Calculated properties

Calculations on Sr2Pd4Ga3Si in P-4m2 with r2SCAN yield a Pd 4d orbital occupancy per atom of 9.3, a mean energy of the filled palladium 4d states measured from the Fermi level of -3.48 eV, a Ga 4s orbital occupancy per atom of 1.4, a mean energy of the filled gallium 4s states measured from the Fermi level of -6.48 eV, a Ga 4p orbital occupancy per atom of 2.2 and a mean energy of the filled gallium 4p states measured from the Fermi level of -2.72 eV.
With r2SCAN, we obtain for TiRhIrAl in #216 a Ti 3d orbital occupancy per atom of 2.7, a mean energy of the filled titanium 3d states measured from the Fermi level of -3.48 eV, a Rh 4d orbital occupancy per atom of 8.4, a mean energy of the filled rhodium 4d states measured from the Fermi level of -3.69 eV, an Ir 5d orbital occupancy per atom of 8.1 and a mean energy of the filled iridium 5d states measured from the Fermi level of -3.98 eV.